First-principles data

Compound; Method; Active surface doping concentration [10¹⁹ cm⁻³]
30 nm of Ge with 4×10²⁰ cm⁻³ Ga on 1×10¹⁷ cm⁻³ P, after 4000 s at 550 °C; VASP (r²SCAN) with the Fermi model; 37.9
sample of Si with an initial P concentration of 4×10²⁰ cm⁻³ in the top 40 nm and a background B concentration of 2×10¹⁸ cm⁻³, held at 1165 °C for 0.001 seconds; r²SCAN solubility by mass action in a pair-diffusion simulation; 25.3